Simulation summary

The initial uptake of bis(cyclopentadienyl)dihydridomolybdenum after the inhibitor aniline (100 Pa; a full layer wherever it stays) on bare TiN(100) versus amorphous SiO₂ with 4.1 OH per nm² (gas-phase precursor at a pressure of 10 Pa) was studied in transition-state theory on r2SCAN+rVV10 (no better than guessing on published processes) (remark: this method missed its lab check on sticking probabilities; first steps on ideal surfaces, not a film's selectivity; one patch of a glass that a learned potential made; the limits are for a further step that takes 1 s or no time; the slab has a lower form; this approach missed its lab check on selectivity; uptake on SiO2 may be too high; uptake on TiN(100) is rough), where its lower limit of log10 of the uptake rate on TiN(100) over that on SiO₂ at 150 °C equals -52.4, its lower limit of log10 of the uptake rate on TiN(100) over that on SiO₂ at 250 °C equals -38.6, its log10(r_TiN(100)/r_SiO₂) upper bound (150 °C) equals -44.9 and its log10(r_TiN(100)/r_SiO₂) upper bound (250 °C) equals -36.4.